Formula  Functional  Segregation energy per defect [eV]
a Σ7(123) grain boundary in Cu with S in hole 1 and S in hole 2  LDA (Quantum ESPRESSO, on a learned potential's structure)  -1.02